DFT results

HfVN<sub>2</sub> in Pmmn by OFR2 (remark: not the ground state; doubtful: it includes the strain energy of another functional's geometry) => formation energy per atom -1.57 eV per atom
Sr<sub>2</sub>MgCu in P4mm by OFR2 => formation energy per atom 0.07 eV per atom
SrLa in P4/nmm by GGA-PBEsol => formation energy per atom 0.07 eV per atom
defect stannite ZnGa<sub>2</sub>Se<sub>4</sub> in I-42m by SCAN+rVV10 (remark: doubtful: it includes the strain energy of another functional's geometry) => formation energy per atom -0.68 eV per atom
FeB<sub>2</sub> in Pmmn by GGA-PBEsol => formation energy per atom -0.34 eV per atom
KNaNb<sub>2</sub>O<sub>6</sub> in R3m by BLYP (remark: doubtful: it includes the strain energy of another functional's geometry) => formation energy per atom -2.55 eV per atom
Mg<sub>2</sub>AlIn<sub>3</sub>Se<sub>8</sub> in R-3m by r2SCAN+D3(BJ) (remark: doubtful: it includes the strain energy of another functional's geometry) => formation energy per atom -0.96 eV per atom
PdCu<sub>4</sub>Sb in F-43m by r2SCAN-L => formation energy per atom 0.00 eV per atom
Au<sub>2</sub>LiZn<sub>4</sub> in R-3m by PET-MAD-S 1.6 (machine-learned potential) => formation energy per atom -0.29 eV per atom
ZrTi2AlB in P4/mmm by LDA => formation energy per atom -0.35 eV per atom
HfTiN in P4/nmm by WC => formation energy per atom -1.51 eV per atom
La<sub>2</sub>IrAg in P2<sub>1</sub>/m by BEEF-vdW => formation energy per atom -0.60 eV per atom
KLi<sub>2</sub>P in R3m by SCAN (remark: doubtful: it includes the strain energy of another functional's geometry) => formation energy per atom -0.66 eV per atom
BaSc2Te4 in Cccm by WC (remark: doubtful: it includes the strain energy of another functional's geometry) => formation energy per atom -1.24 eV per atom
TaSiC<sub>2</sub> in P6<sub>3</sub>mc by AM05 (remark: doubtful: it includes the strain energy of another functional's geometry) => formation energy per atom 0.12 eV per atom
Rb<sub>2</sub>AuI in R-3m by SevenNet-l3i5 (machine-learned potential) => formation energy per atom -0.93 eV per atom
CsLi<sub>2</sub>Sb in R-3m by LDA => formation energy per atom -0.67 eV per atom
TiRh<sub>2</sub>Ge<sub>2</sub> in I4/mmm by GGA-PBEsol => formation energy per atom -0.47 eV per atom
Ag<sub>2</sub>CuAl in P4mm by RPA@r2SCAN => formation energy per atom -0.05 eV per atom
Rb<sub>5</sub>AgSOTe in P4mm by GGA-PBEsol => formation energy per atom -0.91 eV per atom
Ag2ZnSiS4 in I-4 by PET-MAD-S 1.6 (machine-learned potential) => formation energy per atom -0.64 eV per atom
MgCdSi2SbAs3 in P1 by GGA-PBEsol => formation energy per atom -0.13 eV per atom
BaRhSi<sub>3</sub> in I4mm by r²SCAN => formation energy per atom -0.54 eV per atom
Mg<sub>4</sub>Zn<sub>2</sub>S<sub>3</sub>Se<sub>3</sub> in P3m1 by MACE-MPA-0 (machine-learned potential) => formation energy per atom -1.13 eV per atom